Compound; Symmetry; Case; Theory; Strain perpendicular to the (0001) plane [%]
magnesium cadmium oxide MgCd2O3; P-3m1, No. 164; (0001) biaxial strain, ε = +1.5%; r²SCAN; -1.189